crystal  space group  case  functional  result
L12 LaSn3  Pm-3m  (211) surface  DFT-r2SCAN  surface energy σ 0.63 J/m²
rhombohedral SnB2O4  R-3, #148  -  DFT-r2SCAN  density 3.43 g/cm^3; decomposition energy (negative if stable) 89 meV atom⁻¹; crystal binding energy relative to isolated atoms 6.01 eV per atom
(H3O)Hg(HF)F3  P-3m1  -  r²SCAN+rVV10  formation energy per atom -1.43 eV per atom
W2O4(P2O7)  Pnma  -  r²SCAN+rVV10  density 4.82 g/cm^3; crystal binding energy relative to isolated atoms 5.97 eV per atom
trigonal Si2HCl  P3m1, #156  -  DFT-r2SCAN  density 1.78 g/cm^3; decomposition energy (negative if stable) 82 meV atom⁻¹; crystal binding energy relative to isolated atoms 3.62 eV per atom
monoclinic Bi9Te13  Cm, #8  -  r²SCAN+rVV10  calculated band-gap energy 0.00 eV
tetragonal RbSrRu4As4  P4/mmm, #123  -  DFT-r2SCAN  average volume per atom 21.4 Å3/atom
trigonal Sr4ZrIr2O9  P321, #150  -  DFT-HSE06  calculated lowest direct bandgap 3.59 eV; calculated band gap including spin-orbit coupling 3.29 eV